DFT results

HfZrO4 [Pc], F on O's site next to Y on Zr's site, polar orthorhombic phase, Hf and Zr in alternate (001) planes, charge -2, on the O site with 2 Zr at 2.04 to 2.16 Å and 1 Hf at 2.13 Å; r²SCAN (remark: such values missed their lab check, which had only other elements); initial-state chemical shift of the zirconium 3d binding energy for one atom 2.9 Å from the centre of the defect, referenced to the perfect lattice: -1.07 eV; initial-state chemical shift of the hafnium 4f binding energy for one atom 3.0 Å from the centre of the defect, referenced to the perfect lattice: -0.09 eV; initial-state chemical shift of the hafnium 4f binding energy for one atom 3.2 Å from the centre of the defect, referenced to the perfect lattice: -0.17 eV; initial-state chemical shift of the hafnium 4f binding energy for one atom 3.6 Å from the centre of the defect, referenced to the perfect lattice: -0.79 eV; initial-state chemical shift of the zirconium 3d binding energy for one atom 4.2 Å from the centre of the defect, referenced to the perfect lattice: -0.81 eV
monoclinic ZrO2 [P21/c], Ga on Zr's site next to Hf on Zr's site, charge -1; r²SCAN (remark: such values missed their lab check, which had only other elements); initial-state chemical shift of the zirconium 3d binding energy for one atom 3.2 Å from the centre of the defect, referenced to the perfect lattice: -0.22 eV; initial-state chemical shift of the zirconium 3d binding energy for one atom 3.3 Å from the centre of the defect, referenced to the perfect lattice: -0.22 eV; initial-state chemical shift of the zirconium 3d binding energy for one atom 4.6 Å from the centre of the defect, referenced to the perfect lattice: -0.34 eV; initial-state chemical shift of the zirconium 3d binding energy for one atom 5.2 Å from the centre of the defect, referenced to the perfect lattice: -0.31 eV